[rev-vdW-DF2] Ta2Te (space group P4/nmm, #129): volume = 21.6 Å³/atom
[r2SCAN+rVV10] GeSe2 (germanium(IV) selenide) (space group C2/c, #15): net moment = 0.00 μB/atom
[r2SCAN] Sb2AsS2 (space group C2/m), (20-1) surface: ionization energy = 4.58 eV
[r2SCAN] ZrCo4Al (space group F-43m, #216): density = 7.52 g/cm³, energy above competing phases = 79 meV/atom, cohesive energy = 4.96 eV/atom, states at Fermi level = 1.18 per eV per atom
[r2SCAN] LN-type zinc tin trioxide, (11-20) facet: ionization energy = 7.21 eV
[r2SCAN] Pd6Te (space group R-3m, #166): energy of formation = -0.14 eV/atom
[r2SCAN] BiTa7O19 (space group P-6c2, #188), (10-12) facet: surface energy = 1.22 J/m2
[r2SCAN+rVV10] AsTe (space group Fm-3m, #225), (100) facet: work function = 4.42 eV
[r2SCAN] SrTiGeO5 (space group P21/c, #14): density = 4.67 g/cm³, energy above competing phases = -18 meV/atom, cohesive energy = 5.93 eV/atom
[r2SCAN] bridgmanite (magnesium metasilicate) (space group Pnma, #62): lattice thermal conductivity in its best direction at 300 K by the Boltzmann equation in r2SCAN = 16.50 W/(m K)
[r2SCAN+rVV10] CdIn4As4Se (space group R3m, #160), (11-20) facet: ionization energy = 5.22 eV
[HSE06+D3] cinnabar (mercury(II) sulfide) (space group P3221, #154): net moment = 0.00 μB/atom